DFT results

With r2SCAN meta-GGA, we obtain for hcp Pd in P6₃/mmc, hexagonal a Curie temperature of 441 K, a mean field temperature of 521 K, a Curie Weiss temperature of 521 K and a magnon bandwidth of 880 meV. Experiment gives Pd (Fm-3m) a Curie-Weiss temperature of -578 K (fitted above 1000 K).
With r2SCAN meta-GGA, we obtain for PtNi₄Y in F-43m, cubic an interband ε2 (0.5 eV) of 69, an interband ε2 (0.75 eV) of 59, an interband ε2 (1 eV) of 58, an interband ε2 (1.25 eV) of 47, an interband ε2 (1.5 eV) of 36 and an interband ε2 (2 eV) of 21.
With r²SCAN+U, we obtain for Cr₃O₁₃P₃ in P2₁/m, monoclinic a mean Bader basin volume (Cr) of 7.6 Å³, a mean Bader basin volume (P) of 2.8 Å³ and a mean Bader basin volume (O) of 15.0 Å³.
With r2SCAN meta-GGA, we obtain for La3Sc2S7 in Cm a shear modulus of 36.6 GPa, a Young's modulus of 94.9 GPa, a Poisson ratio of 0.30, a density of 4.32 g/cm³, a hydrostatic bulk modulus of 76.9 GPa and a universal anisotropy index of 0.57.
With r2SCAN meta-GGA, we obtain for Rh₇Ni in Fm-3m, cubic an electrons per atom (filled shells, Ni 3d) of 8.6, a band centre from the Fermi level (filled shells, Ni 3d) of -2.28 eV, an electrons per atom (filled shells, Rh 4d) of 8.2 and a band centre from the Fermi level (filled shells, Rh 4d) of -3.06 eV.
With r2SCAN meta-GGA, we obtain for MgTi2V in P4/mmm an interband ε2 (0.5 eV) of 33, an interband ε2 (0.75 eV) of 57, an interband ε2 (1 eV) of 35, an interband ε2 (1.25 eV) of 31, an interband ε2 (1.5 eV) of 28 and an interband ε2 (2 eV) of 19.
Calculations on SnIn₃Ir₂Sr₂ in Cm, monoclinic with r2SCAN meta-GGA yield a unscreened plasma energy of free electrons of 3.75 eV, a least unscreened plasma energy over polarisations of 2.63 eV, a lowest plasmon of 12.28 eV, a plasmonic quality −ε1/ε2 at 633 nm of 0.27, a sunlight absorbed by an opaque piece of 44 % and a daylight through a 10 nm film of 36 %.
Calculations on Bi₃Th₅ in P6₃/mcm, hexagonal with r²SCAN+rVV10 yield a resistivity times mean free path along worst axis of 28.6 ×10⁻¹⁶ Ω m² and a spin polarisation of current of -6 %.
With r2SCAN meta-GGA, we obtain for Ga₃RuSc₃ in C2/m, monoclinic a nearest neighbours (Ru–Ga) of 2.45 Å, a nearest neighbours (Ga–Ga) of 2.59 Å, a nearest neighbours (Sc–Ru) of 2.72 Å and a nearest neighbours (Sc–Ga) of 2.83 Å.
With r²SCAN+rVV10, we obtain for InTiPSe5 in C2/m a field gradient Vzz (In) of -4.14 ×10²¹ V/m², a field gradient's asymmetry (In) of 0.82, a quadrupole coupling size (In) of 77.3 MHz, a highest NQR line (In) of 12.1 MHz, a field gradient Vzz (Ti) of -1.86 ×10²¹ V/m² and a field gradient's asymmetry (Ti) of 0.04.
Calculations on Co3(AsO4)2 in P21/c with r²SCAN+U yield a volume of 11 Å³ per atom.
Calculations on Na3PuV2Se6 in C2/m with r2SCAN meta-GGA yield an energy above hull of 6 meV/atom, a cohesive energy of 3.94 eV/atom, a density of 5.45 g/cm³ and a formation energy with spin-orbit coupling of -1.365 eV/atom.
Calculations on Ba₅Te₄I in Immm, orthorhombic with r²SCAN+rVV10 yield a states at Fermi level with spin-orbit coupling of 0.29 per eV per atom.
With r2SCAN meta-GGA, we obtain for GaZn₄Cu₄ in I4/mmm, tetragonal a quadrupole coupling size (Zn) of 3.14 MHz, a highest NQR line (Zn) of 0.853 MHz, a field gradient Vzz (Ga) of 0.48 ×10²¹ V/m², a field gradient's asymmetry (Ga) of 0.00, a quadrupole coupling size (Ga) of 1.99 MHz and a highest NQR line (Ga) of 0.993 MHz.
Calculations on K3PO4 in Pnma with r2SCAN meta-GGA yield a distance to the next valence band of 0.00 eV.
With HSE06 hybrid DFT, we obtain for U₂TlRb₃Te₆ in C2/m, monoclinic a calculated least direct gap of 1.20 eV.